Calculated properties

Formula	Case	Theory	Remark	Result
the aqueous cleavage of the Ga-O bond of Ga(OH)2(H2O)-OGa(OH)2(H2O) (a cluster model of Ga2O3) by acetic acid	3 further explicit waters, etchant at 1 mol/L, a path on which the metal first binds the new group	ωB97M-V/SMD//B3LYP-D4	this method missed its lab check; the change with temperature is unreliable; the metal has fewer neighbors than in many solids, so may react far more easily than its film; the metal may hold too few waters; ωB97M-V's barriers on metals are below measured ones; forms with a further bridge, which can be much lower, were left out	activation free energy at 80 °C (largest rise from the reactants or any earlier minimum) 55.4 kJ mol⁻¹; per-bond log10 TST rate (rate in s⁻¹) for 1 M etchant at T = 80 °C 4.7
cleavage by aqueous H3PO4 of the Ge–N bond in a GeF3-NHGe(OH)3 cluster modeling the oxidized surface of germanium nitride	3 additional explicit H₂O, etchant at 1 mol L⁻¹, associative reaction path	ωB97M-V/SMD//B3LYP-D4	this method missed its lab check; the change with temperature is unreliable	activation free energy at 80 °C (largest rise from the reactants or any earlier minimum) 60.9 kJ mol⁻¹; per-bond log10 TST rate (rate in s⁻¹) for 1 M etchant at T = 80 °C 3.9; activation free energy at 160 °C (largest rise from the reactants or any earlier minimum) 60.5 kJ mol⁻¹; per-bond log10 TST rate (rate in s⁻¹) for 1 M etchant at T = 160 °C 5.7
the aqueous cleavage of the Si-O bond of Si(CH2Cl)(CH3)2-OSiH3 (a cluster model of a silylated oxide or low-k film) by water (helped by H3PO4)	3 further explicit waters, etchant at 1 mol/L, direct path with no adduct	ωB97M-V/SMD//B3LYP-D4	this method missed its lab check; the change with temperature is unreliable	activation free energy at 80 °C (largest rise from the reactants or any earlier minimum) 114.4 kJ mol⁻¹; per-bond log10 TST rate (rate in s⁻¹) for 1 M etchant at T = 80 °C -4.1; activation free energy at 160 °C (largest rise from the reactants or any earlier minimum) 130.3 kJ mol⁻¹; per-bond log10 TST rate (rate in s⁻¹) for 1 M etchant at T = 160 °C -2.8
aqueous cleavage of the Ge-Si bond of Ge(OH)2-Si on an edge of a ten-atom cage cut from silicon and capped with H, as on a (100) face, with Si elsewhere (a cluster model of SiGe) by water	extra explicit H2O: 3, medium: pure water, mechanism: direct with no adduct	ωB97M-V/SMD//B3LYP-D4	this method missed its lab check; the change with temperature is unreliable; rough, as its top isn't a saddle; ωB97M-V's barriers for Ge and SiGe are far above those from measured etch rates	activation free energy at 80 °C (largest rise from the reactants or any earlier minimum) 141.5 kJ mol⁻¹; log10 of the reaction rate per bond in 1/s from the Eyring equation for pure water at 80 °C -8.1; activation free energy at 160 °C (largest rise from the reactants or any earlier minimum) 157.4 kJ mol⁻¹; log10 of the reaction rate per bond in 1/s from the Eyring equation for pure water at 160 °C -6.0
the aqueous cleavage of the Si-Si bond of SiH(OH)2-SiH3 (a cluster model of silicon) by water (helped by NH3)	3 further explicit waters, etchant at 1 mol/L, associative path	ωB97M-V/SMD//B3LYP-D4	this method missed its lab check; the change with temperature is unreliable	activation free energy at 80 °C (largest rise from the reactants or any earlier minimum) 65.1 kJ mol⁻¹; per-bond log10 TST rate (rate in s⁻¹) for 1 M etchant at T = 80 °C 3.2
acidic hydrolytic cleavage of the Hf-O bond joining Hf(OH)3 and OSi(OH)3 by H3O⁺ in aqueous solution, as a cluster model of hafnium silicate	with 3 extra water molecules treated explicitly, 1 mol L⁻¹ etchant, via hydrolysis	ωB97M-V/SMD//B3LYP-D4	this method missed its lab check; the change with temperature is unreliable; the metal has fewer neighbors than in many solids, so may react far more easily than its film; the metal may hold too few waters; ωB97M-V's barriers on metals are below measured ones; forms with a further bridge, which can be much lower, were left out	activation free energy at 80 °C (largest rise from the reactants or any earlier minimum) 55.7 kJ mol⁻¹; per-bond log10 TST rate (rate in s⁻¹) for 1 M etchant at T = 80 °C 4.6; activation free energy at 160 °C (largest rise from the reactants or any earlier minimum) 58.6 kJ mol⁻¹; per-bond log10 TST rate (rate in s⁻¹) for 1 M etchant at T = 160 °C 5.9
aqueous cleavage of the Si-O bond of SiF-O at a corner of the cage Si4O6, whose other corners bear H (a cluster model of SiO2) by water (helped by H3PO4)	3 additional explicit H₂O, etchant at 1 mol L⁻¹, associative reaction path	ωB97M-V/SMD//B3LYP-D4	this method missed its lab check; the change with temperature is unreliable	activation free energy at 80 °C (largest rise from the reactants or any earlier minimum) 52.6 kJ mol⁻¹; per-bond log10 TST rate (rate in s⁻¹) for 1 M etchant at T = 80 °C 5.1; activation free energy at 160 °C (largest rise from the reactants or any earlier minimum) 70.3 kJ mol⁻¹; per-bond log10 TST rate (rate in s⁻¹) for 1 M etchant at T = 160 °C 4.5
the aqueous cleavage of the Ta-N bond of TaO(OH)2-NHTaO(OH)2 (a cluster model of the oxidised surface of a nitride of Ta) by H3PO4	3 further explicit waters, etchant at 1 mol/L, a path on which the metal first binds the new group	ωB97M-V/SMD//B3LYP-D4	this method missed its lab check; the change with temperature is unreliable; another path, with a much lower barrier, may be taken instead; rough, as its top isn't a saddle; the metal has fewer neighbors than in many solids, so may react far more easily than its film; the metal may hold too few waters; ωB97M-V's barriers on metals are below measured ones; forms with a further bridge, which can be much lower, were left out	activation free energy at 80 °C (largest rise from the reactants or any earlier minimum) 42.3 kJ mol⁻¹; per-bond log10 TST rate (rate in s⁻¹) for 1 M etchant at T = 80 °C 6.6; activation free energy at 160 °C (largest rise from the reactants or any earlier minimum) 41.5 kJ mol⁻¹; per-bond log10 TST rate (rate in s⁻¹) for 1 M etchant at T = 160 °C 8.0
Si-O bond-breaking step in wet etching of SiO2 (modeled by the SiF3-OSi(OH)3 cluster) by liquid water	no extra explicit waters, [etchant] = 1 mol/L, by an associative mechanism	ωB97M-V/SMD//B3LYP-D4	this method missed its lab check; the change with temperature is unreliable	activation free energy at 80 °C (largest rise from the reactants or any earlier minimum) 121.3 kJ mol⁻¹; log10 of the reaction rate per bond in 1/s from the Eyring equation for pure water at 80 °C -5.1; activation free energy at 160 °C (largest rise from the reactants or any earlier minimum) 129.6 kJ mol⁻¹; log10 of the reaction rate per bond in 1/s from the Eyring equation for pure water at 160 °C -2.7
aqueous cleavage of the Sn-O bond of Sn(CH3)2(OH)-OSn(OH)2CH3 (a cluster model of a tin-oxo resist) by OH⁻	with 3 extra water molecules treated explicitly, 1 mol L⁻¹ etchant, via hydrolysis	ωB97M-V/SMD//B3LYP-D4	this method missed its lab check; the change with temperature is unreliable; rough, as its top isn't a saddle; the metal has fewer neighbors than in many solids, so may react far more easily than its film; the metal may hold too few waters; ωB97M-V's barriers on metals are below measured ones; forms with a further bridge, which can be much lower, were left out	activation free energy at 80 °C (largest rise from the reactants or any earlier minimum) 15.6 kJ mol⁻¹; per-bond log10 TST rate (rate in s⁻¹) for 1 M etchant at T = 80 °C 10.6
the aqueous cleavage of the Ge-Se bond of GeH2(OH)-SeGeH3 (a cluster model of GeSe) by HF	3 further explicit waters, etchant at 1 mol/L, associative path	ωB97M-V/SMD//B3LYP-D4	this method missed its lab check; the change with temperature is unreliable	activation free energy at 80 °C (largest rise from the reactants or any earlier minimum) 75.9 kJ mol⁻¹; per-bond log10 TST rate (rate in s⁻¹) for 1 M etchant at T = 80 °C 1.6
reaction of HCl with Al(NH2)2(NH3)–NHAl(NH2)2(NH3) (model compound for AlN) that cleaves the Al–N linkage in aqueous solution	1 M pre-complexed etchant, +3 explicit H2O, direct reaction, no adduct formed	ωB97M-V/SMD//B3LYP-D4	this method missed its lab check; the change with temperature is unreliable; the metal has fewer neighbors than in many solids, so may react far more easily than its film; the metal may hold too few waters; ωB97M-V's barriers on metals are below measured ones; forms with a further bridge, which can be much lower, were left out	activation free energy at 80 °C (largest rise from the reactants or any earlier minimum) 100.6 kJ mol⁻¹; common logarithm of the transition-state theory (TST) rate per bond per second with 1 molar pre-associated etchant at 80 °C -2.0
aqueous Ge(SiH3)(OH)2-SiH3 + OH⁻ reaction (Ge–Si cleavage, SiGe cluster model)	no extra explicit waters, [etchant] = 1 mol/L, by an associative mechanism	ωB97M-V/SMD//B3LYP-D4	this method missed its lab check; the change with temperature is unreliable; with so few waters the barrier may be far off; ωB97M-V's barriers for Ge and SiGe are far above those from measured etch rates	activation free energy at 80 °C (largest rise from the reactants or any earlier minimum) 52.2 kJ mol⁻¹; per-bond log10 TST rate (rate in s⁻¹) for 1 M etchant at T = 80 °C 5.2
Ti–O bond cleavage in the titanium silicate cluster model Ti(OSiH3)2(OH)–OSiH3 by aqueous H2O2 with the reagent's O–O bond left intact	microsolvated by 3 extra waters, 1 mol/L etchant, metal binds the entering ligand first	ωB97M-V/SMD//B3LYP-D4	this method missed its lab check; the change with temperature is unreliable; the metal has fewer neighbors than in many solids, so may react far more easily than its film; the metal may hold too few waters; ωB97M-V's barriers on metals are below measured ones; forms with a further bridge, which can be much lower, were left out	activation free energy at 80 °C (largest rise from the reactants or any earlier minimum) 58.5 kJ mol⁻¹; per-bond log10 TST rate (rate in s⁻¹) for 1 M etchant at T = 80 °C 4.2
aqueous cleavage of the Si-H bond of SiH(CH3)2-H (a cluster model of hydrogen-rich SiC or SiCO) by HF	adduct-free direct pathway, 1 M etchant, 3 added explicit waters	ωB97M-V/SMD//B3LYP-D4	this method missed its lab check; the change with temperature is unreliable	activation free energy at 80 °C (largest rise from the reactants or any earlier minimum) 116.6 kJ mol⁻¹; per-bond log10 TST rate (rate in s⁻¹) for 1 M etchant at T = 80 °C -4.4
neutral hydrolysis of the Si-O bond of Si(CF3)(OH)2-OSiH3 in water (cluster model of a low-k film or silane monolayer)	associative pathway in pure water, 3 extra explicit H2O	ωB97M-V/SMD//B3LYP-D4	this method missed its lab check; the change with temperature is unreliable	activation free energy at 80 °C (largest rise from the reactants or any earlier minimum) 53.1 kJ mol⁻¹; log10 of the reaction rate per bond in 1/s from the Eyring equation for pure water at 80 °C 5.0; activation free energy at 160 °C (largest rise from the reactants or any earlier minimum) 69.0 kJ mol⁻¹; log10 of the reaction rate per bond in 1/s from the Eyring equation for pure water at 160 °C 4.6
aqueous Si-N acid hydrolysis of SiF3-NHSi(OH)3 (SiN cluster model) with H3O⁺	3 additional explicit H₂O, etchant at 1 mol L⁻¹, associative reaction path	ωB97M-V/SMD//B3LYP-D4	this method missed its lab check; the change with temperature is unreliable; ωB97M-V's Si-N barriers are far below those from measured etch rates	activation free energy at 80 °C (largest rise from the reactants or any earlier minimum) 71.3 kJ mol⁻¹; per-bond log10 TST rate (rate in s⁻¹) for 1 M etchant at T = 80 °C 2.3; activation free energy at 160 °C (largest rise from the reactants or any earlier minimum) 90.9 kJ mol⁻¹; per-bond log10 TST rate (rate in s⁻¹) for 1 M etchant at T = 160 °C 2.0
aqueous oxidation of the Si-H bond of SiF3-H by peracetic acid with HF	extra explicit H2O: 3, etchant: 1 M and preassociated, oxidation: multistep	ωB97M-V/SMD//B3LYP-D4	this method missed its lab check; the change with temperature is unreliable	Gibbs energy of activation at 80 °C taken as the largest increase from the reactants or any preceding minimum on or off the reaction path 83.0 kJ mol⁻¹; common logarithm of the transition-state theory (TST) rate per bond per second with 1 molar pre-associated etchant at 80 °C 0.6
the aqueous cleavage of the Si-H bond of SiH-H on an edge of a ten-atom cage cut from silicon and capped with H, as on a (100) face (a cluster model of silicon) by acid hydrolysis with H3O⁺	3 further explicit waters, etchant at 1 mol/L, direct path with no adduct	ωB97M-V/SMD//B3LYP-D4	this method missed its lab check; the change with temperature is unreliable; probably too high, as the hydronium must stay beside the bond	activation free energy at 80 °C (largest rise from the reactants or any earlier minimum) 145.5 kJ mol⁻¹; per-bond log10 TST rate (rate in s⁻¹) for 1 M etchant at T = 80 °C -8.7; activation free energy at 160 °C (largest rise from the reactants or any earlier minimum) 160.7 kJ mol⁻¹; per-bond log10 TST rate (rate in s⁻¹) for 1 M etchant at T = 160 °C -6.4
the aqueous cleavage of the Si-Si bond of SiF3-SiF3 (a cluster model of silicon) by water	3 further explicit waters, in pure water, associative path	ωB97M-V/SMD//B3LYP-D4	this method missed its lab check; the change with temperature is unreliable	activation free energy at 80 °C (largest rise from the reactants or any earlier minimum) 49.9 kJ mol⁻¹; log10 of the reaction rate per bond in 1/s from the Eyring equation for pure water at 80 °C 5.5; activation free energy at 160 °C (largest rise from the reactants or any earlier minimum) 50.6 kJ mol⁻¹; log10 of the reaction rate per bond in 1/s from the Eyring equation for pure water at 160 °C 6.9
SiF3-CH=CH2 Si-C bond cleaved by OH⁻ in water (cluster model of an as-made or plasma-treated low-k film)	3 additional explicit H₂O, etchant at 1 mol L⁻¹, associative reaction path	ωB97M-V/SMD//B3LYP-D4	this method missed its lab check; the change with temperature is unreliable	activation free energy at 80 °C (largest rise from the reactants or any earlier minimum) 131.3 kJ mol⁻¹; per-bond log10 TST rate (rate in s⁻¹) for 1 M etchant at T = 80 °C -6.5
F⁻ attack on Si(OH)3-OH with Si–O bond breaking in aqueous medium	4 additional explicit H₂O, etchant at 1 mol L⁻¹, associative reaction path	ωB97M-V/SMD//B3LYP-D4	this method missed its lab check; the change with temperature is unreliable	activation free energy at 80 °C (largest rise from the reactants or any earlier minimum) 82.6 kJ mol⁻¹; per-bond log10 TST rate (rate in s⁻¹) for 1 M etchant at T = 80 °C 0.6
aqueous Ge–Ge bond scission in the Ge model cluster Ge(GeH3)(OH)2–GeH3 by HF	4 additional explicit H₂O, etchant at 1 mol L⁻¹, associative reaction path	ωB97M-V/SMD//B3LYP-D4	this method missed its lab check; the change with temperature is unreliable; ωB97M-V's barriers for Ge and SiGe are far above those from measured etch rates	activation free energy at 80 °C (largest rise from the reactants or any earlier minimum) 141.6 kJ mol⁻¹; per-bond log10 TST rate (rate in s⁻¹) for 1 M etchant at T = 80 °C -8.1
acidic Al–N hydrolysis (cluster: AlF2(H2O)-NHAl(OH)2(H2O), model for: AlN, etchant: aq. H3O⁺)	with 3 extra water molecules treated explicitly, 1 mol L⁻¹ etchant, via hydrolysis	ωB97M-V/SMD//B3LYP-D4	this method missed its lab check; the change with temperature is unreliable; the metal has fewer neighbors than in many solids, so may react far more easily than its film; the metal may hold too few waters; ωB97M-V's barriers on metals are below measured ones; forms with a further bridge, which can be much lower, were left out	activation free energy at 80 °C (largest rise from the reactants or any earlier minimum) 61.9 kJ mol⁻¹; per-bond log10 TST rate (rate in s⁻¹) for 1 M etchant at T = 80 °C 3.7; activation free energy at 160 °C (largest rise from the reactants or any earlier minimum) 61.0 kJ mol⁻¹; per-bond log10 TST rate (rate in s⁻¹) for 1 M etchant at T = 160 °C 5.6
hydrolysis of the Si–F bond of Si(OH)3-F in water	no extra explicit waters, [etchant] = 1 mol/L, by an associative mechanism	ωB97M-V/SMD//B3LYP-D4	this method missed its lab check; the change with temperature is unreliable	activation free energy at 80 °C (largest rise from the reactants or any earlier minimum) 136.0 kJ mol⁻¹; log10 of the reaction rate per bond in 1/s from the Eyring equation for pure water at 80 °C -7.2; activation free energy at 160 °C (largest rise from the reactants or any earlier minimum) 144.6 kJ mol⁻¹; log10 of the reaction rate per bond in 1/s from the Eyring equation for pure water at 160 °C -4.5
reaction of Si(OSiH3)(OH)F–OSiH3 (model compound for SiO2) with H3PO4 and the H3O⁺ ion that cleaves the Si–O linkage in water	3 additional explicit water molecules, 1 M preassociated etchant, associative pathway	ωB97M-V/SMD//B3LYP-D4	this method missed its lab check; the change with temperature is unreliable	activation free energy at 80 °C (largest rise from the reactants or any earlier minimum) 82.4 kJ mol⁻¹; common logarithm of the transition-state theory (TST) rate per bond per second with 1 molar pre-associated etchant at 80 °C 0.7; activation free energy at 160 °C (largest rise from the reactants or any earlier minimum) 101.6 kJ mol⁻¹; common logarithm of the transition-state theory (TST) rate per bond per second with 1 molar pre-associated etchant at 160 °C 0.7
the aqueous oxidation of the Si-H bond of Si-H on the dimer of a nine-atom cage cut from Si(100) and capped with H (a cluster model of silicon) by H2O2 with HF	3 further explicit waters, etchant at 1 mol/L, its parts already together, one-step oxidation	ωB97M-V/SMD//B3LYP-D4	this method missed its lab check; the change with temperature is unreliable	activation free energy at 80 °C (largest rise from the reactants or any earlier minimum) 148.7 kJ mol⁻¹; common logarithm of the transition-state theory (TST) rate per bond per second with 1 molar pre-associated etchant at 80 °C -9.1
aqueous cleavage of the Ti-O bond of Ti(OH)3-OTi(OH)3 (a cluster model of TiO2) by oxalic acid	microsolvated by 3 extra waters, 1 mol/L etchant, metal binds the entering ligand first	ωB97M-V/SMD//B3LYP-D4	this method missed its lab check; the change with temperature is unreliable; the metal has fewer neighbors than in many solids, so may react far more easily than its film; the metal may hold too few waters; ωB97M-V's barriers on metals are below measured ones; forms with a further bridge, which can be much lower, were left out	activation free energy at 80 °C (largest rise from the reactants or any earlier minimum) 51.4 kJ mol⁻¹; per-bond log10 TST rate (rate in s⁻¹) for 1 M etchant at T = 80 °C 5.3
HF-assisted aqueous H2O2 oxidation of Si-H in the SiH(SiH3)2-H model cluster of silicon	+3 explicit H2O, [preassociated etchant] = 1 M, one-step oxidation	ωB97M-V/SMD//B3LYP-D4	this method missed its lab check; the change with temperature is unreliable	activation free energy at 80 °C (largest rise from the reactants or any earlier minimum) 155.2 kJ mol⁻¹; common logarithm of the transition-state theory (TST) rate per bond per second with 1 molar pre-associated etchant at 80 °C -10.1
aqueous Ti(OH)3-OTi(OH)3 + OH⁻ reaction (Ti–O cleavage, TiO2 cluster model)	microsolvated with 1 extra H2O, 1 mol·L⁻¹ etchant, hydrolysis mechanism	ωB97M-V/SMD//B3LYP-D4	this method missed its lab check; the change with temperature is unreliable; the metal has fewer neighbors than in many solids, so may react far more easily than its film; the metal may hold too few waters; with so few waters the barrier may be far off; ωB97M-V's barriers on metals are below measured ones; forms with a further bridge, which can be much lower, were left out	activation free energy at 80 °C (largest rise from the reactants or any earlier minimum) 29.0 kJ mol⁻¹; per-bond log10 TST rate (rate in s⁻¹) for 1 M etchant at T = 80 °C 8.6
reaction in which HF cleaves the B–O bond of the borosilicate glass model fragment B(OH)2-OSi(OH)3 in an aqueous medium	no extra explicit waters, [etchant] = 1 mol/L, by an associative mechanism	ωB97M-V/SMD//B3LYP-D4	this method missed its lab check; the change with temperature is unreliable	activation free energy at 80 °C (largest rise from the reactants or any earlier minimum) 108.4 kJ mol⁻¹; per-bond log10 TST rate (rate in s⁻¹) for 1 M etchant at T = 80 °C -3.2
reaction of the F⁻ anion with Zr(OH)3–OZr(OH)3 (model compound for ZrO2) that cleaves the Zr–O linkage in water	microsolvated by 3 extra waters, 1 mol/L etchant, metal binds the entering ligand first	ωB97M-V/SMD//B3LYP-D4	this method missed its lab check; the change with temperature is unreliable; the metal has fewer neighbors than in many solids, so may react far more easily than its film; the metal may hold too few waters; ωB97M-V's barriers on metals are below measured ones; forms with a further bridge, which can be much lower, were left out	activation free energy at 80 °C (largest rise from the reactants or any earlier minimum) 55.1 kJ mol⁻¹